Calculated properties

HSE06@PBE gives AlGaAsP [P-4m2, tetragonal] (superlattice, 4/4 stacking) a calculated electronic band gap of 1.9 eV. r2SCAN gives Hf2Ti2CN [P2] (2 + 2 superlattice) an electronic DOS in a window of about ±0.4 eV centered on the Fermi energy of 0.477 states/eV per atom. PBE gives Zr₂N [P4₂/mnm, tetragonal] (remark: doubtful: it includes the strain energy of another functional's geometry) a formation energy per atom of -1.4 eV/atom. HSE06 predicts that an ultrathin sheet of NiClBr (two monolayers stacked with a 180° twist, chlorine above nickel) (remark: doubtful) has an EA of 3.7 eV.